## MgAg3Zn2 (space group P4/mmm)
DFT-r2SCAN results
shortest Ag–Zn bond length: 2.71 angstrom
shortest Mg–Ag bond length: 2.86 angstrom

## Al2Ba2KF11 (space group I4/mmm, no. 139)
DFT-HSE06 results
computed E_g^dir: 9.56 eV
computed energy gap including spin-orbit interaction: 9.56 eV

## GaInAgZr (space group Pmmm, no. 47)
DFT-r2SCAN results
mean interband ε″ (800–2500 nm): 21

## Ag4Pd2Sr3 (space group C2/m, no. 12)
DFT-r2SCAN results
ρλ product along the least favorable axis: 31.3 ×10⁻¹⁶ Ω m²

## Zn3Rh4Ti (space group I4/mmm, no. 139)
DFT-r2SCAN results
second-order elastic constant C11: 327 GPa
second-order elastic constant C12: 122 GPa
second-order elastic constant C13: 162 GPa
second-order elastic constant C33: 285 GPa
second-order elastic constant C44: 95.6 GPa
second-order elastic constant C66: 65.3 GPa

## AuNa3O2 (space group Ibam, no. 72)
DFT-r2SCAN results
E_g (r2SCAN, no SOC): 1.78 eV

## Sn2Mg3Ba (space group C2/m, no. 12)
DFT-r2SCAN results
shear modulus: 24.8 GPa
E: 61.2 GPa
Poisson's coefficient ν: 0.23
density: 4.29 g/cc
bulk modulus under hydrostatic loading: 38.3 GPa
universal anisotropy: 0.41

## ordered Ba0.25Ca0.75S (space group P4/mmm, no. 123)
r2SCAN+rVV10 shifted to the HSE06 gap results
static index of refraction (electronic only): 2.13
ion-clamped dielectric constant: 4.54
589 nm refractive index: 2.22
long-wavelength Δn: 0.003
birefringence at a wavelength of 589 nm: 0.005
Abbe number V_d: 17

## Al2ZnSe4 (space group Pm, no. 6)
r2SCAN+rVV10 results
Zn 3d orbital occupancy per atom: 10
occupied Zn 3d band center relative to the valence band maximum: -7.46 eV
Al 3p orbital occupancy per atom: 1.7
Se 4p orbital occupancy per atom: 4.7
occupied Se 4p band center relative to the valence band maximum: -3.21 eV

## Ag5Pd6Nb (space group Cmmm, no. 65)
DFT-r2SCAN results
Nb 4d orbital occupancy per atom: 3.9
niobium 4d band centre (filled states only, Fermi level at zero): -3.30 eV
Pd 4d orbital occupancy per atom: 9.4
palladium 4d band centre (filled states only, Fermi level at zero): -2.76 eV
Ag 4d orbital occupancy per atom: 9.8
silver 4d band centre (filled states only, Fermi level at zero): -4.62 eV

## Sn2AlLa (space group P4/mmm, no. 123)
DFT-r2SCAN results
L* (CIELAB colour): 86
colour parameter a*: 1
b*: 2
metric chroma C*_ab: 3

## Ga2IrRu (space group P4/mmm, no. 123)
DFT-r2SCAN results
reflectance at 450 nm: 43 %
reflectance at 550 nm: 39 %
reflectance at 633 nm: 39 %
reflectance at 650 nm: 39 %